C2MnNb (space group P63/mmc) by r2SCAN → calculated energy gap 0.00 eV
ordered Cd0.4Zn0.6S0.6Te0.4 (space group R3m), neutral zinc monovacancy (site 2 of 3), supercell of 30 atoms by r2SCAN (remark: doubtful: the moment doesn't fit the electron count, so bands are partly filled on this k-mesh) → net spin magnetization integrated over the cell 0.748 μB, largest on-site spin moment 0.058 μB